DFT results

Formula  Space group  Case  Theory  Remark  Substitution energy [eV]
hcp rhenium  P6_3/mmc  Zn_Re, sublattice concentration 1/36  PET-OMAD-S (machine-learned potential)  -  0.8
wurtzite copper(I) iodide  -  Se_I, sublattice concentration 1/18  PBE+D3(BJ)  doubtful: it includes the strain energy of another functional's geometry  0.4
MnO4Pb  Cmmm  Cr_Mn, biaxial ε_∥ = -1.2% on (001) ≡ {001}_tet, doping level 1/4  PBE  -  -0.6
Ge3N8Si3  R3  B_Si, sublattice concentration 1/6  LDA  doubtful: it includes the strain energy of another functional's geometry  2.7
InN6Sc5  P2/m  C_N (site 3 of 4), sublattice concentration 1/12  PBEsol  doubtful: it includes the strain energy of another functional's geometry  4.1
GeS4Si  I-4  Ga_Ge, sublattice concentration 1/5  MACE-MPA-0 (machine-learned potential)  -  -0.3
CHfMoN  P3m1  Zr_Hf, sublattice concentration 1/9  MACE-MPA-0 (machine-learned potential)  -  0.2
Ti2AlN  P63/mmc  O substituting for N, 1 in 8  PBE  doubtful: it includes the strain energy of another functional's geometry  -1.2
In2AlSb3  I-4m2  Cd substituting for Al, 1 in 5  PBE  doubtful  0.4
CdGa2GeN4  I-4  Hg_Cd, +1.5% biaxial strain in the (001) plane, 1/4 doping  LDA  doubtful: it includes the strain energy of another functional's geometry  1.2
MoS2Te2Ti  P3m1  Sc_Ti, sublattice concentration 1/4  PET-OMAD-S (machine-learned potential)  doubtful: it includes the strain energy of another functional's geometry  -0.5
Ga4Mn  R-3m  Sn_Ga, sublattice concentration 1/24  PBEsol  -  0.6
HfTiO4  I-4m2  V substituting for Ti, 1 in 5  PBE  -  2.6
S3Sn2Te  P3m1  Se_Te, sublattice concentration 1/4  PET-OMat-S (machine-learned potential)  doubtful: it includes the strain energy of another functional's geometry  -0.6
TiO2  Pnma  Nb substituting for Ti, 1 in 8  PBE  doubtful: it includes the strain energy of another functional's geometry  1.8
CGeSi2  Pmm2  Li_Si (next to 2 Ge and 2 Si), sublattice concentration 1/16  PBEsol  -  -1.3
CdMgO3Zn  Cm  Fe_Zn, sublattice concentration 1/6  PBEsol  -  1.0
NbW3Se8  P-6m2  S substituting for Se (site 2 of 4), 1 in 24  r2SCAN+rVV10  -  -0.5
cubic perovskite CaSnO3  Pm-3m  Sr substituting for Ca, 1 in 8  LAK  doubtful: it includes the strain energy of another functional's geometry  -0.6
CoNi3Si8  Pmmm  Ga_Si (next to 4 Ni), sublattice concentration 1/16  PBE  doubtful: it includes the strain energy of another functional's geometry  -0.1
MoS8TaW2  P-6m2  Te_S (site 4 of 4), sublattice concentration 1/24  TPSS  doubtful: it includes the strain energy of another functional's geometry  1.4
GaP6Sb  R3m  Zn_Ga, ε_biaxial = +2%, strain plane (0001) in the ordered-cell basis, doping level 1/4  PET-OMat-S (machine-learned potential)  -  0.0
MoNb2S10W2  -  Se_S (site 4 of 5) in a sheet, sublattice concentration 1/20  PBEsol  -  0.4
TaTi3Si4  Pmmm  Ge substituting for Si (site 2 of 2), 1 in 16  r2SCAN  doubtful: it includes the strain energy of another functional's geometry  0.2
C4HfMoSi2  P3m1  W_Mo, sublattice concentration 1/4  PET-OMat-S (machine-learned potential)  -  0.1
InAl2Sb3  P1  Ge substituting for Al (site 4 of 4), 1 in 8  PBE  -  0.9
AlCdInO4  Imma  Cu_Cd, sublattice concentration 1/4  PBE  -  1.9
CSi5  P3m1  Co_Si (site 2 of 5), sublattice concentration 1/20  r2SCAN  doubtful: it includes the strain energy of another functional's geometry  1.0
CsCl-type CoGa  -  Cu_Ga, sublattice concentration 1/16  SevenNet-0 (machine-learned potential)  -  0.9
Ge3Si7  Cm  Ga_Si (site 6 of 7), sublattice concentration 1/21  PBEsol  doubtful: it includes the strain energy of another functional's geometry  0.5
MgMnO2  C2/m  Cr_Mn, sublattice concentration 1/8  r2SCAN  doubtful: the run may have ended in a false, metastable or unconverged electronic or spin state  1.3
antimony trisulfide  C2/m  Bi_S (3-fold site), sublattice concentration 1/18  LDA  -  1.2